Within RPBE, B diffusion along the Σ5(310)[001] symmetric tilt GB in bcc Mo (remark: the same calculation in r2SCAN missed its lab check) is found to have a substitutional boron energy relative to the most stable boron state there of 2.05 eV and an interstitial B energy relative to the most stable B site there of 0.00 eV.
Within ωB97X-D3(BJ), gaseous Sc(NMe2)2(OH) (name: bis(dimethylamido)(hydroxo)scandium) is found to have a zero-point vibrational energy of 4.775 eV.
Within LC-ωPBE-D3(BJ)/SMD//B3LYP-D4 with no outer waters, the aqueous conversion of [Sc(C6H5O7)(OH)(H2O)3]⁻ (distorted capped trigonal prismatic, singlet, ligand bound by 1 alcohol OH and 2 carboxyl O, protonated at coordinated alcohol O) to [Sc(C6H5O7)(OH)(H2O)2]⁻ (octahedral, singlet, ligand bound by 1 alcohol OH and 2 carboxyl O, protonated at coordinated alcohol O) (balanced by liquid water; ligand, in any protonation state: citrate) (remark: not checked against measurements) is found to have a change in standard Gibbs free energy at 25 °C of -20.3 kJ mol⁻¹.
Within RPBE on rescaled rev-vdW-DF2 geometries, Ru(10-11) with one Ru atom 2.3 Å below the surface replaced by H (H sitting off-center within the vacancy, E_f of the vacancy included) (remark: the same calculation in rev-vdW-DF2 missed its lab check on pure metals) is found to have an E_subst(H_Ru) relative to ½ H₂(g) and Ru(s) of 2.54 eV and a segregation energy ΔE_seg referenced to a like site 4.4 Å beneath the surface (negative values favour this site) of 0.04 eV.
C out-diffusion at the Ti(0001) surface (1.9 C atoms/nm², from the lowest-energy site at a depth of 2.15–4.3 Å to the lowest-energy site within 2.15 Å below the surface) was studied in r²SCAN+rVV10 on rescaled rev-vdW-DF2 geometries (remark: the same calculation in rev-vdW-DF2 missed its lab check; magnetic, but relaxed without spin; a whole plane shifted sideways, so it may depend on the slab's size), where its overall ΔE‡ (no ZPE correction) equals 1.87 eV.
Within r²SCAN on HSE06 geometries, sulfur at the oxygen position adjacent to titanium at the hafnium position in baddeleyite-type HfO₂ (charge -1, spin 1/2, on the O site with 3 Hf at a mean 2.08 Å, about C1 symmetry, nucleus: Hf with 7 O at 2.04 to 2.25 Å, 3.24 Å from the atom with the most spin) (remark: hardly checked against measurements for such a metal; the isotropic part lacks core polarization) is found to have a ¹⁷⁷Hf Fermi contact hyperfine interaction of 7.86 MHz and a ¹⁷⁷Hf anisotropic hyperfine parameter b (A∥ = a + 2b) of -0.29 MHz.
gaseous RhCp(CO)(N2) (name: carbonyl(cyclopentadienyl)(dinitrogen)rhodium) was studied in G0W0@ωB97X-D3(BJ)//ωB97X-D3(BJ) (remark: not checked against measurements), where its electron binding energy of occupied level 19, numbered downward from the highest with degenerate levels taken together equals 34.1 eV and its electron binding energy of occupied level 20, numbered downward from the highest with degenerate levels taken together equals 34.5 eV.
Bismuth at the zirconium position in m-ZrO₂ (total magnetization (μB): 0 for q = +1, 1 for q = 0) was studied in DD-r²SCAN (remark: one charge is never the lowest (negative U)), where its mass-weighted structural difference ΔQ = (Σ mi ΔR_i²)^½ between charge states +1 and 0 equals 1.55 amu^½ Å and its maximum ionic displacement between the +1 and 0 charge states equals 0.15 Å.
Within r²SCAN+rVV10, the band of the symmetric C-H stretch of CH3 bonded to C (one mode per cell) at the reacting site after the step N-H* + Ru(EtCp)(dmpd) → N-Ru(EtCp)* + Hdmpd (dmpd = 2,4-dimethylpentadienyl) on NH₂/NH-terminated β-Si₃N₄(0001) (6.0 NH₂ nm⁻², 6.0 NH nm⁻²) (cell covering 1.5 square nanometres) (remark: not checked against measurements; the product may have lower forms) is found to have an IR band intensity per simulation cell (electric field along the surface normal) of 0.0 km/mol.
Within HSE06 on r²SCAN geometries, a Ga atom (bonded to 5 O; 3.12 Å from the defect) at interstitial H (charge -1; as H on metal; nearest metals Ga at 1.6 Å, In at 2.1 Å, Ga at 2.8 Å, Ga at 2.8 Å and Ga at 2.8 Å) in amorphous In-Ga oxide (In:Ga = 1:2) (remark: such values missed their lab check; a learned potential made the glass; usually not the lowest form at this charge) is found to have a ⁷¹Ga QCC (C_Q) of 11.1 MHz.
Within rev-vdW-DF2 on r²SCAN+rVV10 geometries, one N2 molecule in amorphous-phase TiSi₂O₆ (at the minimum-energy site of one simulation cell, centre 3.12 Å from the closest atom of the guest-free glass, closest contact N···Ti = 2.60 Å) (remark: not checked against measurements; a learned potential made the glass; bonds of the glass change) is found to have an insertion energy (from the gas phase, negative when bound) of -0.35 eV.
Within optB88-vdW//rev-vdW-DF2, the reaction Cu(cyclo[CCHCHCHCH])(P(CH3)3)* → Cu(P(CH3)3)* + cyclo[CCHCHCHCH]* on Al-terminated θ-CuAl2(001) (remark: the same calculation in rev-vdW-DF2 missed its lab check; no saddle, as the path falls straight to the products) is found to have a peak energy of the proposed reaction pathway with respect to the adsorbed reactant of 0.09 eV.